{"compound": "GeO2(110) (rutile, clean surface)", "system": "surface Ge atom (bonded to 5 O; 1.5 Å below the surface's top heavy atom; one of 6 alike)", "method": "r²SCAN+rVV10", "Ge-O bond length (min) [angstrom]": 1.80, "maximum bond distance r_max(Ge–O) [angstrom]": 1.87}